{"formula": "cubic GaP", "case": "substitutional technetium on the gallium site, defect charge of 0", "xc": "DFT (r2SCAN)", "remark": "such values missed their lab check, which had only other elements; one k-point can split like atoms by about 0.3 eV", "initial-state P 2p binding-energy shift from the perfect crystal (mean over 4 atoms 2.3 Å from the defect's centre) [eV]": 0.06, "initial-state Ga 2p binding-energy shift from the perfect crystal (mean over 9 atoms 3.8 Å from the defect's centre) [eV]": -0.04, "initial-state Ga 2p binding-energy shift from the perfect crystal (mean over 3 atoms 3.9 Å from the defect's centre) [eV]": -0.04}